Computed values

Within DFT (LDA), a neutral Ge vacancy defect (site 1 of 4) in trigonal Si3CGe2 (P3m1) (36-atom supercell) is found to have a cell spin magnetic moment of 0.000 μB and a largest single-site spin moment (m_max) of 0.000 μB.
Within DFT (PBEsol), a (100)-oriented tetragonal Sn5Li2 surface (P4/mbm) (15.3-Å-thick slab) is found to have a vacuum work function of 3.79 eV.
Within DFT (PBE), a (11-20)-oriented CuPt-type AlInP2 surface (16.2-Å-thick slab) is found to have an average nearest-neighbor distance of 2.415 Å, a separation of the film's two opposite outermost atomic planes of 14.96 Å and a shortest interatomic distance d_min of 2.347 Å.
Within DFT (PBE), a neutral Cs vacancy defect in tetragonal cesium hydrogen fluoride (I4/mcm) (relative to the pure elements, supercell of 32 atoms) is found to have a ΔEf of 6.36 eV.
orthorhombic Zr2SrBaO6 (Cmmm) was studied in DFT (PBE), where its directionally averaged hole effective mass (harmonic mean) equals 1.285 m₀.
Within SevenNet-0 (machine-learned potential), the (100) surface of HfSnO4 (C2/m) (10.5 Å film) is found to have a surface energy σ of 1.17 J m-2.
The (100) surface of FePdAs2Se2 (P21) (11.7 Å film) was studied in DFT (PBE) (remark: doubtful: it includes the strain energy of another functional's geometry), where its surface energy σ equals 0.83 J m-2.
Within DFT (PBEsol), Cr substituting for Ge (4-fold site) in Sn3Ge3N8 (R-3m) (1 in 6) (remark: doubtful) is found to have a cell spin magnetic moment of 1.905 μB.
a (100)-oriented tetragonal AuZr2 surface (I4/mmm) (5.0-Å-thick slab) was studied in DFT (PBE), where its vacuum work function equals 3.65 eV.
Within DFT (PBEsol), Y2Sc2AlInN6 (P2/m) is found to have a bulk modulus B of 190 GPa.
Within SCAN, a (111)-oriented film of disilver oxide (thickness of about 8 Å, with substitution of the outermost O by Se) is found to have a CBM depth below vacuum of 4.19 eV.
Sn2Ge2SSe3 (Pm) was studied in hybrid DFT (HSE06), where its calculated widest band gap in the vicinity of the Fermi level equals 1.338 eV and its calculated occupied-unoccupied gap equals 1.338 eV.